DFT results

- cubic cadmium telluride, interstitial hydrogen (H_i), net spin 1 μB at charge 0 and 0 μB at charge -1: HISS (remark: one charge is never the lowest (negative U); such values missed their lab check) vertical electron photoionization energy of the defect in charge state -1 1.71 eV, classical (Franck-Condon) emission energy for radiative hole capture at charge -1 0.14 eV
- amorphous HfO2 surface with 6.7 nm⁻² OH, modified by OH→F replacement at 0.8 nm⁻², recoil ejection of HfF from the surface, kick along the outward normal to the group HfF as a whole, which has 6 Hf-O bonds to the surface and whose Hf lies 1.67 Å below the highest atom, 1.19 nm² cell at 0 K, one trajectory after a recoil of 15.4 eV, the departing fragment being the kicked atoms with any ligands that hung on them, less any that have broken away: r²SCAN molecular dynamics (remark: may be off, as the trajectory didn't conserve energy well; a learned potential made the glass) surface-ward force on the departing fragment at 13.3 fs 5.71 eV/Å, surface-ward force on the departing fragment at 28.3 fs 5.44 eV/Å, surface-ward force on the departing fragment at 44.8 fs 4.57 eV/Å, surface-ward force on the departing fragment at 64.3 fs -1.31 eV/Å, surface-ward force on the departing fragment at 82.3 fs 6.30 eV/Å, surface-ward force on the departing fragment at 107.8 fs 3.16 eV/Å
- β-Ga2O3 (C2/m), C on O's site next to a vacancy of O, on the O site with 3 Ga neighbours at a mean 1.91 Å and the O site with 4 Ga neighbours at a mean 2.01 Å, net spin 1 μB at charge -1 and 0 μB at charge -2, in a metastable form at charge -2: HSE06 hybrid DFT (remark: one charge is never the lowest (negative U); the host also self-traps holes; such barriers missed their lab check, and real ones can be far lower) Marcus barrier for hole capture in charge state -2 1.93 eV
- an N vacancy near the interface of SiO2 on Si3N4 (model 2), 6.3 Å into the amorphous Si3N4 from interface 2, at a site bonded to 3 Si, Fermi level at the VBM of amorphous Si3N4, against N2 molecules: HISS (remark: one site in one model; the defect moves or rebonds away from this site; not converged with the cell's size; not checked against measurements) formation energy (q = -2) 11.36 eV, formation energy (q = -3) 15.99 eV
- InAs(111)B-2×2 free of foreign adsorbates, reaction SiH4(g) → SiH3* + H* (dissociative adsorption) at two atoms of one trimer (bare As and bare As), 1.92 nm² cell: RPBE//r²SCAN+rVV10 (remark: r2SCAN+rVV10 missed its lab check on barriers; other bonds change too) ΔE‡_rev 0.42 eV
- H-terminated Si(111) (one H per surface Si atom), etch step (*Si)Si(OH)3 + H(g) → *Si• + SiH(OH)3(g) (H• breaking the last Si-Si back bond), 1.15 nm² cell: r²SCAN+rVV10 (remark: its k-points omit Γ, so the gap may be too wide) vacuum-referenced highest occupied eigenvalue of the slab prior to the step -5.01 eV, energy of the lowest unoccupied state of the initial slab, referenced to vacuum -3.58 eV, position of the slab's highest occupied electronic level after the step and loss of any gaseous product (vacuum level set to zero) -5.06 eV, lowest unoccupied energy level of the slab relative to vacuum after the reaction step and removal of any gaseous product -3.95 eV
- initially bare W(110), then modified (added H: 14.2 per nm²), recoil ejection of WH from the surface, kick along the outward normal to the group WH as a whole with ligands that it shared with its neighbours, which has 10 W-W, 2 W-H and 2 H-W bonds to the surface and whose W lies 1.10 Å below the highest atom, 0.85 nm² cell at 0 K, one trajectory after a recoil of 11.74 eV, the departing fragment being the kicked atoms with any ligands that hung on them, less any that have broken away: r²SCAN molecular dynamics perpendicular kinetic energy of the ejecting fragment, t = 164.26 fs 1.22 eV, perpendicular kinetic energy of the ejecting fragment, t = 211.7 fs 0.88 eV, perpendicular kinetic energy of the ejecting fragment, t = 263.62 fs 0.74 eV
- reaction RuCp2* → Ru(cyclo[CCHCHCHCH])(Cp)* + H* on Ru(10-15) precovered with 8.9 O per nm², 1.69 nm² cell: harmonic transition-state theory on optB88-vdW//rev-vdW-DF2 (remark: the same calculation in rev-vdW-DF2 missed its lab check on clean surfaces' barriers; the layer rearranges into a higher form than its reference, and a lower one may exist; an adsorbate's ring lies on the surface, and has nearly left its metal; the layer has a lower arrangement that the search missed; the search may have missed a lower arrangement of the layer; may be too fast, as any rise to the separated fragments isn't counted) log10(k1/s⁻¹), forward step, T = 200 °C 6.1, log10(k1/s⁻¹), forward step, T = 300 °C 7.5, log10(k1/s⁻¹), forward step, T = 400 °C 8.5
- copper (Cu) (Fm-3m, #225), (100) cleavage through a layer of substitutional Ge on Cu sites, 3.92 Ge per nm² or 1 per 4 primitive cells of the plane, neutral cell, cut between atomic planes 1.79 Å apart: RPBE on rescaled r²SCAN geometries (remark: not checked against measurements) rigid ΔW_sep per Ge atom (doped minus pure crystal) -0.54 eV, maximum traction under rigid separation (estimated at the r2SCAN peak-traction opening) 16.3 GPa, relative change in maximum cleavage stress with respect to the pristine crystal, estimated at the separation where the r²SCAN traction peaks -10.8 %
- pristine palladium (111) substrate, Si atom (in C6H18N3Si; bonded to 3 N, and to 2 Pd of the surface) of reacted SiH(NMe2)3 (split into C6H18N3Si (on Pd) and H (on Pd)), coverage 0.95 per nm²: PBEsol ΔSCF on r²SCAN+rVV10 geometries (remark: its lab check passed, but had no case like this; other products may be lower) Si 2p3/2 BE (vs. EF, one-point calibration to experiment) 100.82 eV
- amorphous mixed oxide of indium, gallium and zinc in the atomic proportions 2:3:1, In atom (bonded to 5 O; 3.93 Å from the defect) at interstitial H (charge -1; as a hydroxyl; nearest metals Ga at 2.4 Å, Ga at 2.5 Å, In at 2.6 Å, Ga at 2.8 Å and In at 3.2 Å): LAK on r²SCAN geometries (remark: such values missed their lab check, which had only other elements; a learned potential made the glass; the structure isn't a minimum in HSE06; metals trap two of the electrons, and in HSE06 such forms are almost never as stable as charge +1) ¹¹⁵In quadrupole coupling C_Q (eQV_zz/h) -209 MHz
- Ta2AlC (P63/mmc, #194), aluminum-site cadmium (CdAl): r2SCAN meta-GGA Cd magnetic moment 0 Bohr magnetons, Ω_rel 4.8 Å^3, closest Cd-Ta contact 2.89 angstrom, closest Cd-Al contact 3.07 angstrom
- diamond (carbon), complex formed by a substitutional nitrogen dopant and a substitutional tin dopant (NC–SnC), charge 0, spin 1/2, about Cs symmetry, nucleus: Sn with 1 N at 1.85 Å and 3 C at 1.88 to 1.92 Å, part of the defect, 2.61 Å from the atom with the most spin: HSE06 hybrid DFT N↑ − N↓ in the atom's Voronoi cell 0.005 electrons, s contribution to the site's PAW-sphere spin magnetisation -0.002 electrons, spin-up minus spin-down p occupation in the atom's PAW sphere -0.006 electrons, Nd↑ − Nd↓ in the atom's PAW sphere 0.007 electrons, Nf↑ − Nf↓ in the atom's PAW sphere 0.007 electrons
- SiMe3Cl adsorbed on bare monoclinic ZrO2(001), coverage 0.93 per nm², reacted: split into SiC3H9 (on O) and Cl (on Zr), 1 Si-Cl bond opened: HSE06-D3//r²SCAN+rVV10 (remark: not checked against measurements; the surface is metastable, as it has a lower form; other products may be lower) reaction energy for chemisorption from the gas, with reaction at the surface (negative = exothermic) -3.27 eV
- reaction ZrCp2Cl2* + AlCl3* → ZrCp2Cl* + AlCl4* on Al-terminated D023-ZrAl3(110): harmonic transition-state theory on RPBE//rev-vdW-DF2 (remark: a lower minimum lies just before the saddle; only an estimate, as no saddle converged; further bonds break past the saddle) log10 of the forward rate constant in site⁻¹ s⁻¹ at 200 °C and unit coverages 4.4, log10 of the forward rate constant in site⁻¹ s⁻¹ at 300 °C and unit coverages 5.8, log10 of the forward rate constant in site⁻¹ s⁻¹ at 400 °C and unit coverages 6.8
- amorphous mixed oxide of indium, gallium and zinc in the atomic proportions 2:1:2, Zn atom (bonded to 3 O and 1 H; to 4 O without the defect; 1.78 Å from the defect) at an O vacancy holding two H (charge 0; as two H on metals; the missing O was bonded to 1 In, 1 Ga and 1 Zn; nearest metals Ga at 1.7 Å, Zn at 2.1 Å, In at 2.2 Å, Zn at 3.4 Å and Ga at 3.5 Å): HSE06 on r²SCAN geometries (remark: such values missed their lab check; a learned potential made the glass) nuclear quadrupole coupling constant C_Q of ⁶⁷Zn -30.7 MHz
- h-boron nitride, complex formed by boron-site carbon and a boron-site vacancy (CB–VB), at the measured lattice, charge -2, C1 symmetry: RPBE defect bond length d_C-N (shortest) 1.286 angstrom
- amorphous mixed oxide of indium, gallium and zinc in the atomic proportions 10:1:1, O atom (bonded to 1 In and 3 Zn; to 2 In and 2 Zn without the defect; 3.12 Å from the defect) at an O vacancy holding one H (charge -1; as H on metal; the missing O was bonded to 4 In; nearest metals In at 2.0 Å, In at 2.4 Å, Zn at 2.6 Å, In at 2.8 Å and In at 2.8 Å): r2SCAN meta-GGA (remark: such values missed their lab check; a learned potential made the glass; it may ionize in a larger cell; metals trap two of the electrons, and in HSE06 such forms are almost never as stable as charge +1; includes a lasting rearrangement of the glass) oxygen-17 quadrupolar coupling C_Q -0.78 MHz, EFG asymmetry parameter η 0.68
- VSi2 (P6222), C trapped at a vacancy of V, C next to 4 Si and 1 V, including the vacancy's formation, C taken from CH4 with release of H2, removed V referred to the pure element: r²SCAN+rVV10 on rescaled r²SCAN geometries (remark: not checked against measurements) dissolution energy neglecting zero-point vibrations 6.43 eV, impurity solution energy after r2SCAN zero-point correction 5.87 eV
- monolayer HfSe2 on a polar monolayer of α-In2Se3-type In2Te3, 2×2 on √3×√3 cells, rotated by 30°, the polar layer strained to fit, as the polar layer's dipole switches from away from HfSe2 to toward it: r²SCAN+rVV10 (remark: not checked against measurements; rough, as the gap is nearly or fully closed) change in areal energy density 0.55 meV Å⁻², shift of the electrostatic potential in the vacuum above relative to that in the vacuum below 1.852 V, VBO change (HfSe2 edge minus polar-layer edge) -0.866 eV, ΔCBO (HfSe2 CBM − polar-layer CBM) -0.858 eV, relative electrostatic potential shift ΔV_avg (HfSe2 atomic-site average minus polar-layer atomic-site average) 0.858 V
- interstitial O in amorphous In-Zn oxide (In:Zn = 2:1), at a site where it rests at charge 0 as a peroxide ion, with O bonded to In at 2.11 Å, In at 2.23 Å, and O bonded to Zn at 1.97 Å, In at 2.20 Å, Fermi level at the conduction band minimum, against ½O2: r2SCAN meta-GGA (remark: a learned potential made the glass; not checked against measurements, and a related check on crystals missed; one site in one model; includes a lasting rearrangement of the glass) defect formation energy, q = -2 -0.70 eV
- a-InZnO (In:Zn = 1:1), O atom (bonded to 1 In and 3 Zn at 1.90 to 2.14 Å), defect-free, quenched sample 6: HSE06 on r²SCAN geometries (remark: such values missed their lab check; a learned potential made the glass) oxygen-17 quadrupolar coupling C_Q -1.82 MHz
- amorphous In-Ga oxide (In:Ga = 1:5), O atom (neighbours Ga at 1.85 Å (which has 5 O), Ga at 1.87 Å (5 O), Ga at 1.88 Å (3 O); 5.05 Å from the defect) at an O vacancy holding one H (charge 0; as H on metal; the missing O was bonded to 3 Ga; nearest metals Ga at 2.1 Å, Ga at 2.3 Å, Ga at 2.5 Å, Ga at 3.2 Å and In at 3.4 Å): LAK on r²SCAN geometries (remark: a learned potential made the glass; this form is never the stable one in HSE06) atomic s spin population ρs in the PAW sphere 0.003 electrons, on-site p spin magnetisation within the PAW radius 0.052 electrons
- bixbyite indium oxide (Ia-3, #206), indium-site nickel (NiIn), S6-symmetric In site, charge +1: HSE06 (partly with r²SCAN force constants) + T-matrix (remark: not checked against measurements; the defect's scattering is probably a little low; a charged defect's resonance can depend on the cell's size; the change in the bonds probably reaches beyond the atoms calculated) f_res,min from the phonon scattering phase shifts, sharp or broad resonance 4.8 THz